DFT results

compound, space group, case, theory, remark, result
WCoNi2Si5, #44, -, SCAN, -, density of electronic states g(E) within roughly 0.2 eV on either side of the Fermi level 0.474 states/eV per atom
CuNiAl, P3m1, -, GGA-PBEsol, -, density of electronic states g(E) within roughly 0.2 eV on either side of the Fermi level 0.703 states/eV per atom; shear modulus (VRH average) 61.42 GPa; VRH Young's modulus 161.5 GPa; c11 223.2 GPa; c12 110.9 GPa; c13 92.63 GPa
ZrTeS2, #6, -, LDA, -, density of electronic states g(E) within roughly 0.2 eV on either side of the Fermi level 0.099 states/eV per atom
MoB3, #166, -, rMS-RPBEl, -, density of electronic states g(E) within roughly 0.2 eV on either side of the Fermi level 0.255 states/eV per atom
Ti5Ru4Al, #123, -, r²SCAN+rVV10, -, density of electronic states g(E) within roughly 0.2 eV on either side of the Fermi level 0.486 states/eV per atom
La2OsFeSi4, #38, -, N12, -, density of electronic states g(E) within roughly 0.2 eV on either side of the Fermi level 0.638 states/eV per atom
Hf2CAs, #194, -, optPBE-vdW, -, density of electronic states g(E) within roughly 0.2 eV on either side of the Fermi level 0.517 states/eV per atom
Co2Pd3Ni3, #47, -, HISS, doubtful: the cell isn't fully relaxed, density of electronic states g(E) within roughly 0.2 eV on either side of the Fermi level 0.232 states/eV per atom; spin polarization near EF -6.89 %; maximum site-projected spin moment 2.668 μ_B
β-Zr, -, -, LDA, -, density of electronic states g(E) within roughly 0.2 eV on either side of the Fermi level 1.836 states/eV per atom; Fermi-surface average of vF 4.030 10⁵ m/s
Ti3TaC2N2, #166, "+2.25% (10-10) biaxial strain, out-of-plane dimension fixed", r²SCAN, -, density of electronic states g(E) within roughly 0.2 eV on either side of the Fermi level 0.359 states/eV per atom
PbZn4Te5, I4/mmm, -, r²SCAN, -, density of electronic states g(E) within roughly 0.2 eV on either side of the Fermi level 0.340 states/eV per atom
TiMo5Ir2, #115, -, MS1, -, density of electronic states g(E) within roughly 0.2 eV on either side of the Fermi level 0.941 states/eV per atom
TiFe4In, #216, -, OFR2, doubtful, density of electronic states g(E) within roughly 0.2 eV on either side of the Fermi level 0.622 states/eV per atom; spin polarization near EF 10.94 %; maximum site-projected spin moment 1.865 μ_B
AgSnSb, P3m1, -, GGA-PBEsol, -, density of electronic states g(E) within roughly 0.2 eV on either side of the Fermi level 0.469 states/eV per atom; Fermi-surface average of vF 10.02 10⁵ m/s
TiCo2PtAl2, #38, same cell size and shape as TiCo2NiAl2, r²SCAN, -, density of electronic states g(E) within roughly 0.2 eV on either side of the Fermi level 0.293 states/eV per atom; spin polarization near EF 75.84 %; maximum site-projected spin moment 1.109 μ_B
TiMo2S2Se4, P3m1, "-3% uniaxial strain along [1-100], other dimensions held", MS-B86bl, -, density of electronic states g(E) within roughly 0.2 eV on either side of the Fermi level 0.210 states/eV per atom
PtZn2Ge, #194, -, LDA, -, density of electronic states g(E) within roughly 0.2 eV on either side of the Fermi level 0.171 states/eV per atom
Mn6NiAs2, #189, -, LDA, doubtful, density of electronic states g(E) within roughly 0.2 eV on either side of the Fermi level 1.071 states/eV per atom; spin polarization near EF -20.44 %; maximum site-projected spin moment 2.744 μ_B
VNi, #123, uniaxial [001] strain of -0.5%, r²SCAN, -, density of electronic states g(E) within roughly 0.2 eV on either side of the Fermi level 0.896 states/eV per atom; Fermi-surface average of vF 3.766 10⁵ m/s; energy relative to the unstrained structure 0.312 meV per atom; uniaxial stress σ (positive in tension) -1.384 GPa
PbHg2SnS4, #47, -, r²SCAN, -, density of electronic states g(E) within roughly 0.2 eV on either side of the Fermi level 0.200 states/eV per atom
AuAg6, R-3m, at 10 GPa, LDA, -, density of electronic states g(E) within roughly 0.2 eV on either side of the Fermi level 0.264 states/eV per atom
Fe4PtPd3, #123, -, GGA-PBEsol, -, density of electronic states g(E) within roughly 0.2 eV on either side of the Fermi level 0.630 states/eV per atom; spin polarization near EF -52.04 %; maximum site-projected spin moment 2.944 μ_B
CrCo2Ge, Fm-3m, -, PBEsol+SOC, -, density of electronic states g(E) within roughly 0.2 eV on either side of the Fermi level 0.614 states/eV per atom; maximum site-projected spin moment 2.090 μ_B; maximum absolute local orbital moment 0.025 μ_B
V5MnSi2, #115, uniaxial [001] strain of -0.75%, r²SCAN, -, density of electronic states g(E) within roughly 0.2 eV on either side of the Fermi level 0.605 states/eV per atom; energy relative to the unstrained structure 0.990 meV per atom; uniaxial stress σ (positive in tension) -3.269 GPa
Ru4CuAl5, P4/mmm, -, WC, -, density of electronic states g(E) within roughly 0.2 eV on either side of the Fermi level 0.607 states/eV per atom
Fe4Co4PtNi, #38, -, GGA-PBEsol, -, density of electronic states g(E) within roughly 0.2 eV on either side of the Fermi level 1.100 states/eV per atom; spin polarization near EF -38.70 %; maximum site-projected spin moment 2.637 μ_B
Sc4BiSe3, Pmmm, +1.2% uniaxial strain along [010], PBEsol+SOC, -, density of electronic states g(E) within roughly 0.2 eV on either side of the Fermi level 0.589 states/eV per atom
Hf4ZrAg5, P4/mmm, -, vdW-DF3-opt1, doubtful, density of electronic states g(E) within roughly 0.2 eV on either side of the Fermi level 0.958 states/eV per atom
AgCuSeO4, #82, -, mBEEF, -, density of electronic states g(E) within roughly 0.2 eV on either side of the Fermi level 0.352 states/eV per atom
NaAuTe2, #12, "(001) biaxial strain, ε = +2%", SOGGA, -, density of electronic states g(E) within roughly 0.2 eV on either side of the Fermi level 0.189 states/eV per atom; Fermi-surface average of vF 7.922 10⁵ m/s; energy relative to the unstrained structure 4.154 meV per atom; mean in-plane stress (negative in compression) 1.110 GPa
TaB, Cmcm, -, r²SCAN+rVV10, -, density of electronic states g(E) within roughly 0.2 eV on either side of the Fermi level 0.197 states/eV per atom; Fermi-surface average of vF 6.928 10⁵ m/s
IrNi6Au, #123, -, r²SCAN, -, density of electronic states g(E) within roughly 0.2 eV on either side of the Fermi level 1.088 states/eV per atom; spin polarization near EF -64.63 %; maximum site-projected spin moment 0.927 μ_B